- Zn4S2SeTe in Pmm2, neutral Se-on-Te antisite, 32-atom cell, from the pure elements: PBEsol E_form -0.7 eV
- BiSO in I4/mmm, neutral S vacancy (V_{S}), 30-atom host supercell, chemical potentials taken from the elemental phases: MACE-MPA-0 (machine-learned potential) E_form 0.6 eV
- scandium nickel boride (Sc3Ni7B2) in C2/m, neutral Ni vacancy (V_{Ni}) (12-fold site), 36-atom host supercell, chemical potentials taken from the elemental phases: HSE06 (remark: doubtful: it includes the strain energy of another functional's geometry) E_form 2.3 eV
- Hg3Zn5S3Se5 in P3m1, neutral Se vacancy (V_{Se}) (site 5 of 5), 48-atom host supercell, chemical potentials taken from the elemental phases: PBEsol E_form 3.4 eV
- Pd-Au-Al compound Pd5AuAl6 in P2/m, neutral Pd vacancy (V_{Pd}) (site 2 of 3), 24-atom host supercell, chemical potentials taken from the elemental phases: MACE-MPA-0 (machine-learned potential) E_form 1.7 eV
- scandium aluminum silicide (Sc2AlSi2) in Immm, neutral Si vacancy (V_{Si}), 40-atom host supercell, chemical potentials taken from the elemental phases: PBEsol E_form 2.1 eV
- Ta5V5Si6 in Amm2, neutral Ta vacancy (next to 5 Si, 6 Ta and 4 V), 32-atom cell, from the pure elements: optPBE-vdW (remark: doubtful: it includes the strain energy of another functional's geometry) E_form 2.3 eV
- AgSn4 in C2/m, neutral Ag vacancy, 30-atom cell, Sn-rich: SCAN+rVV10 (remark: doubtful: it includes the strain energy of another functional's geometry) E_form 0.6 eV
- La-Ag-Ga compound La8AgGa2 in P-1, neutral Ga vacancy (V_{Ga}), 33-atom host supercell, chemical potentials taken from the elemental phases: PET-OMat-S (machine-learned potential) E_form 1.8 eV
- Yb-Co-In compound YbCoIn5 in P4/mmm, neutral interstitial Co (Co_{i}), 28-atom host supercell, chemical potentials taken from the elemental phases: PBEsol E_form 1.1 eV
- Pd5SnGe in P4/mmm, neutral Sn-on-Pd antisite (12-fold site), 28-atom cell, from the pure elements: PBEsol E_form 1.5 eV
- In8As7Sb in I-42m, neutral Sb-on-As antisite (site 2 of 3), 32-atom cell, from the pure elements: mBEEF (remark: doubtful: it includes the strain energy of another functional's geometry) E_form 0.4 eV
- Hf-Pd-In compound Hf6PdIn2 in P-62m, neutral H interstitial (H_{i}), 27-atom host supercell, chemical potentials taken from the elemental phases: PET-OMAD-S (machine-learned potential) E_form -0.9 eV
- Cd4Se3Te in Pm, neutral H interstitial, 32-atom cell, from the pure elements: r²SCAN E_form 2.1 eV
- Co-Ga-Al compound CoGa2Al6 in P31m, neutral Al-on-Ga antisite (Al_{Ga}), 54-atom host supercell, chemical potentials taken from the elemental phases: PBEsol E_form 0.3 eV
- MgCd5STe5 in P3m1, neutral S-on-Te antisite (site 3 of 5), 36-atom cell, from the pure elements: r²SCAN E_form -0.4 eV